Computed values

formula & case & theory & remark & result \\
\hline
Zn_i in amorphous La$_2$Si$_2$O$_7$ & in charge state +2, E$_F$ = (E$_{VBM}$ + E$_{CBM}$)/2, averaged over the most favourable site per cell & PBEsol on r²SCAN geometries & not checked against measurements; a learned potential made the glass & solution energy relative to bulk Zn -0.42 eV; insertion energy relative to an isolated Zn atom -2.00 eV \\
the gas-phase ligand exchange TaH3Br2 + AlH3 → TaH4Br + AlH2Br & - & PW6B95-D3(BJ)//ωB97X-D3(BJ) & not checked against measurements & ΔH$_r$(T = 298 K) 45.5 kJ/mol \\